Simulation summary

Task: estimate the r²SCAN+D3(BJ)-ATM+SOC result for a MnP-type ZrTe(110) slab (5.0 Å film).
Answer: electronic density of states near the Fermi level (within about 0.2 eV) 1.037 states/eV per atom

Task: estimate the mTASK result for YScAgCu [No. 99].
Answer: electronic density of states near the Fermi level (within about 0.2 eV) 0.580 states/eV per atom and ⟨vF⟩ 4.793 10⁵ m/s

Q: What does r2SCAN meta-GGA give for Cu₈Sb [No. 139]?
A: The electronic density of states near the Fermi level (within about 0.2 eV) is 0.326 states/eV per atom.

Q: What does r2SCAN meta-GGA give for an YHf₄Ru₅(110) slab [No. 123] (6.9 Å film)?
A: The electronic density of states near the Fermi level (within about 0.2 eV) is 0.832 states/eV per atom.

Q: What does HSE06 hybrid DFT give for the (010) surface of PtPd5Cu6 [Cmmm] (18.9 Å film) (remark: doubtful)?
A: The electronic density of states near the Fermi level (within about 0.2 eV) is 0.323 states/eV per atom.

Q: What does HSE06 hybrid DFT give for a (001) film of Hf4VC5 (about 11 Å thick ({100} on the underlying cubic axes), with B for the outermost C) (remark: doubtful)?
A: The electronic density of states near the Fermi level (within about 0.2 eV) is 0.305 states/eV per atom.

Q: What does HSE06 hybrid DFT give for a Mn₅Ge(100) slab [No. 65] (5.6 Å film)?
A: The electronic density of states near the Fermi level (within about 0.2 eV) is 0.320 states/eV per atom, the degree of spin polarisation around EF is -17.22 % and the largest single-site spin moment (m_max) is 4.123 Bohr magnetons.

Task: estimate the HSE12 result for a Zr₃RuO(110) slab [No. 63] (9.4 Å film).
Answer: electronic density of states near the Fermi level (within about 0.2 eV) 0.514 states/eV per atom

Q: What does BEEF-vdW give for a film with its surfaces parallel to the (100) planes of Y₂Mo₂Ge₂C (about 9 Å thick (on the ordered crystal's own axes))?
A: The electronic density of states near the Fermi level (within about 0.2 eV) is 0.549 states/eV per atom.

Q: What does HSE06 hybrid DFT give for V [No. 227]?
A: The electronic density of states near the Fermi level (within about 0.2 eV) is 1.097 states/eV per atom.

Q: What does vdW-DF3-opt2 give for a film with its surfaces parallel to the (112̄0) planes of ordered Sc₂In₀.₅Al₀.₅ (about 7 Å thick, with Ga for the outermost Al)?
A: The electronic density of states near the Fermi level (within about 0.2 eV) is 1.410 states/eV per atom.

Task: estimate the DFT (PBEsol) result for a Pd₂Ni₂Zn₃(001) slab [No. 166] (12.0 Å film).
Answer: electronic density of states near the Fermi level (within about 0.2 eV) 0.559 states/eV per atom

Q: What does DFT (PBEsol) give for a Fe₂Co₃Pt₅(110) slab [No. 123] (5.7 Å film)?
A: The electronic density of states near the Fermi level (within about 0.2 eV) is 1.358 states/eV per atom, the degree of spin polarisation around EF is -58.61 % and the largest single-site spin moment (m_max) is 3.210 Bohr magnetons.

Q: What does r²SCAN+D3(BJ) give for an ultrathin sheet of MoReS₄ [No. 59] (2 layers)?
A: The electronic density of states near the Fermi level (within about 0.2 eV) is 0.479 states/eV per atom.

Task: estimate the optPBE-vdW result for a delta-Pd₂Al₃(112̄0) slab (8.4 Å film) (remark: doubtful: the k-mesh, or the interpolation on it, may be too coarse).
Answer: electronic density of states near the Fermi level (within about 0.2 eV) 0.406 states/eV per atom

Q: What does r²SCAN+rVV10 give for CaRhNiSi₂ [No. 119]?
A: The electronic density of states near the Fermi level (within about 0.2 eV) is 0.537 states/eV per atom.

Task: estimate the DFT (PBEsol) result for the (10-10) surface of Ca3PtAl3Sn2 [P-62m] (12.5 Å film).
Answer: electronic density of states near the Fermi level (within about 0.2 eV) 0.494 states/eV per atom

Q: What does r²SCAN+SOC give for a LaAu₂Zn₂(100) slab [No. 139] (4.1 Å film) (remark: doubtful)?
A: The electronic density of states near the Fermi level (within about 0.2 eV) is 0.686 states/eV per atom.

Task: estimate the DFT (PBEsol) result for a CrP(100) slab [No. 109] (9.0 Å film) (remark: doubtful).
Answer: electronic density of states near the Fermi level (within about 0.2 eV) 0.768 states/eV per atom, degree of spin polarisation around EF 12.44 % and largest single-site spin moment (m_max) 2.708 Bohr magnetons

Task: estimate the r²SCAN+D3(BJ)-ATM result for a Sr₃Au₂Sn₂(001) slab [No. 12] (22.7 Å film).
Answer: electronic density of states near the Fermi level (within about 0.2 eV) 0.647 states/eV per atom

Task: estimate the DFT (PBEsol) result for Fe₃Ir [No. 59] (remark: doubtful).
Answer: electronic density of states near the Fermi level (within about 0.2 eV) 1.261 states/eV per atom, arithmetic mean of the Voigt and Reuss shear moduli 173.0 GPa, E_Hill 417.2 GPa, largest single-site spin moment (m_max) 1.032 Bohr magnetons, Poisson's ratio (Voigt–Reuss–Hill average) 0.205 and longitudinal wave speed cL in a polycrystal 5.867 km s⁻¹

Task: estimate the r2SCAN meta-GGA result for a Sc₃Pd₂Zn₃(101̄0) slab [No. 189] (11.9 Å film).
Answer: electronic density of states near the Fermi level (within about 0.2 eV) 0.783 states/eV per atom

Q: What does v2-sregTM give for CaMnIrGe2 [I-4m2]?
A: The electronic density of states near the Fermi level (within about 0.2 eV) is 0.305 states/eV per atom, the degree of spin polarisation around EF is 2.20 % and the largest single-site spin moment (m_max) is 2.877 Bohr magnetons.

Q: What does r2SCAN meta-GGA give for a NiAgCu₂Al₆(010) slab [No. 8] (4.1 Å film) (remark: doubtful)?
A: The electronic density of states near the Fermi level (within about 0.2 eV) is 0.401 states/eV per atom.

Task: estimate the HISS result for an Au₃Sn₂Bi₂(110) slab [No. 12] (4.0 Å film) (remark: doubtful).
Answer: electronic density of states near the Fermi level (within about 0.2 eV) 0.297 states/eV per atom

Task: estimate the r2SCAN meta-GGA result for the (10-10) surface of VMoP2 [P-3m1] (5.4 Å film).
Answer: electronic density of states near the Fermi level (within about 0.2 eV) 0.656 states/eV per atom

Q: What does r²SCAN+rVV10 give for the (110) surface of CaZn [Pm-3m] (15.3 Å film)?
A: The electronic density of states near the Fermi level (within about 0.2 eV) is 0.740 states/eV per atom.

Q: What does r²SCAN+D3(BJ)-ATM give for a ScZrSnC(112̄0) slab [No. 187] (6.7 Å film)?
A: The electronic density of states near the Fermi level (within about 0.2 eV) is 0.592 states/eV per atom.

Q: What does r2SCAN meta-GGA give for a Ti₃SiO(110) slab [No. 63] (6.0 Å film)?
A: The electronic density of states near the Fermi level (within about 0.2 eV) is 0.848 states/eV per atom.

Task: estimate the HISS result for the (001) surface of Sc3Se2S [Immm] (22.8 Å film).
Answer: electronic density of states near the Fermi level (within about 0.2 eV) 0.356 states/eV per atom

Q: What does optB88-vdW give for a Mg₈Au₃Sn₂(010) slab [No. 65] (13.7 Å film)?
A: The electronic density of states near the Fermi level (within about 0.2 eV) is 0.476 states/eV per atom.

Task: estimate the GAM result for a MgGa₂(110) slab [No. 139] (6.4 Å film) (remark: doubtful).
Answer: electronic density of states near the Fermi level (within about 0.2 eV) 0.388 states/eV per atom